Calculated properties

Compound & Symmetry & Case & Theory & Remark & Electron band mass [m₀] \\
\hline
tetragonal Y2Ti2O5Se2 & I4/mmm & pressure: 4 GPa & r2SCAN & - & 0.85 \\
half-Heusler ScNiSb & - & - & LDA & doubtful: the gap is so narrow that the bands may be inverted & 0.84 \\
rhombohedral Cd2SSe & R3m & (0001) plane strained biaxially by +1% & vdW-DF & - & 0.08 \\
matlockite-type BaFI & P4/nmm & -1.5% uniaxial strain along [110] & PBE & - & 0.53 \\
orthorhombic ScPb2BiO6 & Imm2 & - & RPBE & - & 0.65 \\
YScAlN3 & Cm & - & LDA & doubtful: the gap is so narrow that the bands may be inverted & 0.29 \\
orthorhombic SnGeO4 & Pmmm & - & PBE & - & 0.16 \\
monoclinic Sc2In2GaN5 & Cm & [100]–[010] shear strain: +4.5% & PBEsol & - & 0.20 \\
trigonal LaYLu2O6 & P-3m1 & - & PBE & - & 0.43 \\
GeSe & - & free-standing 2D crystal & rev-vdW-DF2 & doubtful & 0.20 \\
rhombohedral Y2ScInN4 & R3m & (0001) plane strained biaxially by -4.5% & vdW-DF-C09 & - & 0.31 \\
ZnPtO3 & Cmcm & - & PBE & - & 0.97 \\